Simulation summary

Task: estimate the PBEsol on HSE06 geometries result for gallium incorporated on the phosphorus sublattice (Ga_P) in zinc-blende InP in F4̄3m (charge -1, spin 1/2, about C1 symmetry, nucleus: Ga with 4 In at 2.52 to 2.68 Å, part of the defect and with the most spin) (remark: the isotropic part lacks core polarization).
Answer: isotropic ⁶⁹Ga hyperfine coupling a -6.22 MHz and axial ⁶⁹Ga hyperfine coupling b (A∥ = a + 2b) 71.1 MHz

Task: estimate the rev-vdW-DF2 result for Al(CH3)3 adsorbed on Al/Co-terminated CoAl(110) precovered with 3.3 PF3 per nm² (0.91 nm² cell) (remark: this method missed its lab check on clean surfaces; it may split as it lands; an adsorbed state may be short-lived).
Answer: change in adsorption energy from the clean surface (positive if weaker) 0.44 eV

Task: estimate the r2SCAN ΔSCF on HSE06 geometries result for an O atom (bonded to 3 Al at 1.76 to 2.09 Å; 2.2 Å from the defect's centre; 3.4 Å into the amorphous Al2O3 from the interface) at an O vacancy (charge 0; 1.2 Å into the amorphous Al2O3 from the interface) in a stack of amorphous Al2O3 on amorphous InGa3Zn2O8 (remark: atoms' shifts narrowly missed their lab check; one small model of the interface; includes a wider rearrangement of the stack; atoms move off their sites).
Answer: core-level O 1s binding-energy shift (relative to the mean line inside the amorphous Al2O3 without the defect) -0.97 eV

Q: What does PBEsol on HSE06 geometries give for the lanthanum-yttrium pair (La_Al–Y_Al) in α-Al₂O₃ in R3̄c (charge +1, spin 1/2, about C1 symmetry, nucleus: Y with 10 O at 2.02 to 3.06 Å, part of the defect, 2.51 Å from the atom with the most spin)?
A: The net spin on the atom (in its Voronoi cell) is -0.004 electrons.

Task: estimate the LAK on r2SCAN geometries result for a Zn atom (bonded to 4 O; 3.44 Å from the defect) at an O vacancy (charge +2; the missing O was bonded to 1 Ga and 3 Zn; nearest metals Zn at 2.3 Å, Zn at 2.4 Å, Zn at 2.5 Å, Ga at 3.1 Å and Zn at 3.4 Å) in amorphous Ga-Zn oxide (Ga:Zn = 1:5) (remark: such values missed their lab check; a learned potential made the glass; includes a lasting rearrangement of the glass).
Answer: quadrupole coupling C_Q of ⁶⁷Zn -22.3 MHz

Q: What does r2SCAN+rVV10 give for a top Zr atom (originally bonded to 6 F) carrying 2 NH3 on ZrF₄ in amorphous form (1.39 nm² supercell) (remark: one site of one small amorphous model)?
A: The Bader charge of the Zr atom is 2.84 e, the total Bader charge of the ligands is 0.27 e, the outward displacement of the Zr atom is -0.05 Å, the length of the Zr atom's shortest bond to the surface is 2.10 Å and the number of the Zr atom's remaining bonds to the surface is 5.

Task: estimate the DD-RSH-CAM result for chlorine incorporated on the antimony sublattice (Cl_Sb) in ordered AlSb₀.₅As₀.₅ in P4̄m2 (chemically ordered alloy).
Answer: distance from the Cl atom to its nearest neighbour, Al (charge +2) 2.40 Å, displacement of the Cl atom from the lattice site (charge +2) 0.41 Å, distance from the Cl atom to its nearest neighbour, Al (charge 0) 2.31 Å and displacement of the Cl atom from the lattice site (charge 0) 1.06 Å

Q: What does CCSD(T)//ωB97X-D3(BJ) give for the gas-phase dissociative ionization e⁻ + RhCp(N2) → RhCp + N2⁺ + 2 e⁻ (remark: not checked against measurements; some of this molecule's thresholds have a large triples correction; a ground state's spin is unsure)?
A: The thermochemical threshold energy at 0 K is 16.40 eV.

Task: estimate the HSE06 ΔSCF on r2SCAN+rVV10 geometries result for a C atom (bonded to 3 H and C) of intact adsorbed Pt(MeCp)Me3 on bare GaAs(110) (coverage 0.74 per nm²) (remark: its lab check passed, but had no case like this; partly dissociated, with a bond stretched by over 18%).
Answer: core-level C 1s binding energy (from the vacuum level of the adsorbate-free surface, calibrated to one measured line) 289.95 eV

Q: What does DFT-HSE06 give for an O atom (bonded to 2 Si at 1.64 to 1.65 Å with an angle of 137°; 2.6 Å from the defect's centre; 0.2 Å into the Si0.75Ge0.25 from the Si0.75Ge0.25/SiO2 interface at the channel's lower face) at interstitial H (charge +1; 1.4 Å into the amorphous SiO2 from the Si0.75Ge0.25/SiO2 interface at the channel's lower face) in a stack of HfO₂/SiO₂ on s-Si₀.₇₅Ge₀.₂₅(001) (pseudomorphic to Si) (remark: one small model of the interface; the alloy is an ordered stand-in; not converged with the cell's size)?
A: The intrinsic-atomic-orbital (IAO) charge of O (ground state) is -0.90 e.

Task: estimate the transition-state theory with Eckart tunneling on CCSD(T)//ωB97X-D3(BJ) result for the gas-phase formation of IrHCl₂ and SiHCl₃ from IrCl₃ and SiH₂Cl₂ via ligand exchange (remark: not checked against measurements; overstated, as the saddle lies below the reactants; strong spin-orbit coupling is left out; its basis overbinds saddles with such heavy atoms, so the barrier is probably too low).
Answer: log10 of the rate constant in cm³ molecule⁻¹ s⁻¹ (100 °C, high-pressure limit) -9.6, log10 of the rate constant in cm³ molecule⁻¹ s⁻¹ (200 °C, high-pressure limit) -9.6, log10 of the rate constant in cm³ molecule⁻¹ s⁻¹ (300 °C, high-pressure limit) -9.7 and log10 of the rate constant in cm³ molecule⁻¹ s⁻¹ (400 °C, high-pressure limit) -10.2

Task: estimate the DFT-r2SCAN result for the silver-phosphorus pair (Ag_Cd–P_Te) in zinc-blende CdTe (charge +2, Cs symmetry, local vibrational mode: the 3rd highest of 4) (remark: the structure may be metastable in r2SCAN).
Answer: share of the mode's kinetic energy (on the defect's P) 0.80, share of the mode's kinetic energy (on a Te 2.58 Å from the defect's P, the higher in share of 2 such) 0.09, share of the mode's kinetic energy (on a Te 2.58 Å from the defect's P, the lower in share of 2 such) 0.09 and angle of the motion from a ⟨111⟩ direction (for the defect's P) 21 degrees